Computed values

1L-MoTe$_2$ in contact with TaS$_2$ by r2SCAN+rVV10 with HSE06 band edges (remark: this method failed a lab check: a barrier's change between two contacts, against spectra) -> electron barrier 1.39 eV, hole barrier -0.0183 eV
hexagonal close-packed Lu(0001) contact on 4H SiC(0001)A by r2SCAN+rVV10 with HSE06 band edges (remark: this method failed a lab check: a barrier's change between two metals on one substrate) -> electron barrier 1.62 eV, hole barrier 1.52 eV
3C-Ag(111) contact on rhombohedral B$_6$P(0001) by r2SCAN+rVV10 with HSE06 band edges (remark: this method failed a lab check: a barrier's change between two metals on one substrate) -> electron barrier 1.44 eV, hole barrier 1.76 eV
hexagonal Tm(10$\bar{1}$0) contact on cubic ZnS(110), fit 2 by r2SCAN+rVV10 with HSE06 band edges (remark: this method failed a lab check: a barrier's change between two metals on one substrate; 4f levels left out) -> electron barrier 1.10 eV, hole barrier 2.30 eV
orthorhombic TiGe$_2$(010) contact on palmierite-type Ba$_3$V$_2$O$_8$(0001) by r2SCAN+rVV10 with HSE06 band edges (remark: this method failed a lab check: a barrier's change between two metals on one substrate) -> electron barrier 3.35 eV, hole barrier 1.99 eV
Ta contact on BeTe(001) by r2SCAN with HSE06 band edges (remark: this method failed a lab check: a barrier's change between two contacts on one III–V crystal; this method failed a lab check: a barrier's change between two nitrides or other such compounds on Si or Ge) -> electron barrier 2.22 eV, hole barrier 0.185 eV
GaN channel with an a-Si$_{0.6}$Sr$_{0.4}$O$_{1.6}$ dielectric by r2SCAN with hybrid band edges (remark: a learned potential made the glass; this method failed a lab check: barrier for electrons) -> electron barrier 2.65 eV
1L-MoSSe (Se side down) in contact with Ti$_3$C$_2$Cl$_2$ by r2SCAN+rVV10 with HSE06 band edges (remark: this method failed a lab check: a barrier's change between two contacts, against spectra) -> electron barrier 0.999 eV, hole barrier 0.948 eV
Pm-3m LaPd3(111) on Fd-3m Si(111) by r2SCAN+rVV10 with HSE06 band edges (remark: this method failed a lab check: a barrier's change between two metals on one substrate) -> electron barrier 0.643 eV, hole barrier 0.473 eV
tetragonal TaO$_2$(100) contact on B1 MgO(100) by r2SCAN+rVV10 with HSE06 band edges (remark: this method failed a lab check: a barrier's change between two metals on one substrate) -> electron barrier 2.90 eV, hole barrier 3.79 eV
hexagonal Ru(0001) contact on tetragonal GeO$_2$(100) by r2SCAN+rVV10 with HSE06 band edges (remark: this method failed a lab check: a barrier's change between two metals on one substrate) -> electron barrier 0.357 eV, hole barrier 3.39 eV
1L-MoTe$_2$ in contact with Bi(0001) by r2SCAN+rVV10 with HSE06 band edges (remark: this method failed a lab check: a barrier's change between two contacts, against spectra) -> electron barrier 0.321 eV, hole barrier 1.06 eV
cubic ScS(100) contact on cubic SrO(100) by r2SCAN+rVV10 with HSE06 band edges (remark: this method failed a lab check: a barrier's change between two metals on one substrate) -> electron barrier -0.0539 eV, hole barrier 4.83 eV
Re contact on Si(100) by r2SCAN with HSE06 band edges -> electron barrier 0.462 eV, hole barrier 0.657 eV [experiment: Re on Si: Schottky barrier for electrons = 0.77 eV ((100) face, n-type Si, polycrystalline metal, I-V)]
hexagonal Sr(10$\bar{1}$0) contact on cubic SrS(100) by r2SCAN+rVV10 with HSE06 band edges (remark: this method failed a lab check: a barrier's change between two metals on one substrate) -> electron barrier 0.167 eV, hole barrier 3.25 eV
cubic Nb$_3$Ge(100) contact on hexagonal BeO(10$\bar{1}$0) by r2SCAN+rVV10 with HSE06 band edges (remark: this method failed a lab check: a barrier's change between two metals on one substrate) -> electron barrier 4.84 eV, hole barrier 4.76 eV
Mn5Si3-type Ti$_5$Si$_3$(0001) contact on hexagonal Si$_3$N$_4$(0001) by r2SCAN+rVV10 with HSE06 band edges (remark: this method failed a lab check: a barrier's change between two metals on one substrate) -> electron barrier 3.54 eV, hole barrier 2.25 eV
Sc(0001) on K-ended KMgF3(001) (cubic perovskite structure) by r2SCAN+rVV10 with HSE06 band edges -> electron barrier 2.34 eV
face-centered cubic Au(111) contact on B3 BeTe(111)B, fit 3 by r2SCAN+rVV10 with HSE06 band edges (remark: this method failed a lab check: a barrier's change between two metals on one substrate) -> electron barrier 1.83 eV, hole barrier 0.555 eV
marcasite-type NiSb$_2$(101) contact on cubic GaSb(110) by r2SCAN+rVV10 with HSE06 band edges (remark: this method failed a lab check: a barrier's change between two metals on one substrate) -> electron barrier 0.551 eV, hole barrier 0.0634 eV
face-centered cubic Au(111) contact on cubic Cs$_2$TeCl$_6$(111), fit 2 by r2SCAN+rVV10 with HSE06 band edges (remark: this method failed a lab check: a barrier's change between two metals on one substrate) -> electron barrier 1.09 eV, hole barrier 2.09 eV
Pmmn Cu3Al(001) on Fm-3m BaTe(100) by r2SCAN+rVV10 with HSE06 band edges (remark: this method failed a lab check: a barrier's change between two metals on one substrate) -> electron barrier 0.573 eV, hole barrier 1.47 eV
Pt(001) on a HfO$_2$(001) (baddeleyite type) substrate by r2SCAN+rVV10 with HSE06 band edges -> electron barrier 2.42 eV [experiment: Pt on HfO2: Schottky barrier for electrons = 3.3 eV (film, from band gap minus valence band offset, XPS)]
trigonal Ti$_2$O(01$\bar{1}$1) contact on hexagonal GaN(10$\bar{1}$0) by r2SCAN+rVV10 with HSE06 band edges (remark: this method failed a lab check: a barrier's change between two metals on one substrate) -> electron barrier 0.583 eV, hole barrier 2.62 eV
1L-BiOCl in contact with TaS$_2$ by r2SCAN+rVV10 with HSE06 band edges (remark: this method failed a lab check: a barrier's change between two contacts, against spectra) -> electron barrier 1.38 eV, hole barrier 2.16 eV
Ta(110) on a spinel-type MgAl$_2$O$_4$(001) substrate by r2SCAN+rVV10 with HSE06 band edges -> electron barrier 2.93 eV
Pm-3m RuAl(111) on Fm-3m ZrO2(111) by r2SCAN+rVV10 with HSE06 band edges (remark: this method failed a lab check: a barrier's change between two metals on one substrate) -> electron barrier 1.60 eV, hole barrier 3.40 eV
3C-Ag(100) contact on tetragonal BaTiO$_3$(100) by r2SCAN+rVV10 with HSE06 band edges (remark: this method failed a lab check: a barrier's change between two metals on one substrate) -> electron barrier 0.117 eV, hole barrier 3.17 eV
P63/mmc Ti3AlC2(0001) on P63mc AlN(10-10), fit 4 by r2SCAN+rVV10 with HSE06 band edges (remark: this method failed a lab check: a barrier's change between two metals on one substrate) -> electron barrier 2.34 eV, hole barrier 3.31 eV
P63/mcm Ti5Si3(10-10) on R-3c InF3(10-14) by r2SCAN+rVV10 with HSE06 band edges (remark: this method failed a lab check: a barrier's change between two metals on one substrate) -> electron barrier 1.08 eV, hole barrier 5.35 eV
Cmcm TiSi2(021) on Fm-3m CdF2(110) by r2SCAN+rVV10 with HSE06 band edges (remark: this method failed a lab check: a barrier's change between two metals on one substrate) -> electron barrier 0.473 eV, hole barrier 4.75 eV
P63/mmc V2AlC(0001) on R-3c InF3(0001) by r2SCAN+rVV10 with HSE06 band edges (remark: this method failed a lab check: a barrier's change between two metals on one substrate) -> electron barrier 0.122 eV, hole barrier 6.32 eV